First-principles data

Within DFT-r2SCAN, the (11-20) surface of Hf4C2SiGe (P-6m2) (4.9 Å film) is found to have a D(E) averaged from about 0.2 eV below to about 0.2 eV above EF of 0.685 states/eV per atom.
Within DFT-r2SCAN, the (010) surface of Sc₂FeSi₂ (C2/m) (5.9 Å thick film) is found to have a D(E) averaged from about 0.2 eV below to about 0.2 eV above EF of 0.664 states/eV per atom, a spin polarization near the Fermi level of -16.05 % and a largest atomic spin magnetic moment of 2.630 μ_B.
The (311) surface of L12 Ni₃Ge (4.3 Å thick film) was studied in WC, where its D(E) averaged from about 0.2 eV below to about 0.2 eV above EF equals 1.098 states/eV per atom.
Within PBEsol+D3(BJ), a (110) film of HgTl (about 11 Å thick, with Mg for the outermost Hg) (remark: doubtful) is found to have a D(E) averaged from about 0.2 eV below to about 0.2 eV above EF of 0.472 states/eV per atom.
The (101̄0) surface of Hf₆Si₂P (P6̄2m) (12.4 Å thick film) was studied in DFT-HSE06, where its D(E) averaged from about 0.2 eV below to about 0.2 eV above EF equals 0.437 states/eV per atom.
TiNbAu (P4/nmm) was studied in r²SCAN+SOC, where its D(E) averaged from about 0.2 eV below to about 0.2 eV above EF equals 0.881 states/eV per atom.
The (101) surface of Sc₃RhNi₂ (P4/mmm) (9.0 Å thick film) was studied in DFT-HSE06 (remark: doubtful), where its D(E) averaged from about 0.2 eV below to about 0.2 eV above EF equals 0.439 states/eV per atom.
The (101) surface of Y₄ScAg₅ (P4/mmm) (10.3 Å thick film) was studied in DFT-HSE06, where its D(E) averaged from about 0.2 eV below to about 0.2 eV above EF equals 0.548 states/eV per atom.
The (001) surface of Mn₃Co₂ (C2/c) (5.8 Å thick film) was studied in PBEsol+SOC (remark: doubtful), where its D(E) averaged from about 0.2 eV below to about 0.2 eV above EF equals 1.354 states/eV per atom, its largest atomic spin magnetic moment equals 3.237 μ_B and its largest absolute orbital contribution to an atom's magnetic moment equals 0.053 μ_B.
The (101̄0) surface of TaMoSi (P6̄2m) (6.0 Å thick film) was studied in DFT-r2SCAN, where its D(E) averaged from about 0.2 eV below to about 0.2 eV above EF equals 0.608 states/eV per atom.
Zr₄FeCu₃ (P4/mmm) was studied in DFT-PBEsol, where its D(E) averaged from about 0.2 eV below to about 0.2 eV above EF equals 1.095 states/eV per atom, its spin polarization near the Fermi level equals 6.85 %, its shear modulus (VRH average) equals 31.06 GPa, its E_VRH equals 86.55 GPa, its elastic modulus C11 equals 164.7 GPa and its elastic modulus C12 equals 116.7 GPa.
The (110) surface of La₅Cu₄Zn (P4/mmm) (7.6 Å thick film) was studied in DFT-r2SCAN, where its D(E) averaged from about 0.2 eV below to about 0.2 eV above EF equals 0.965 states/eV per atom.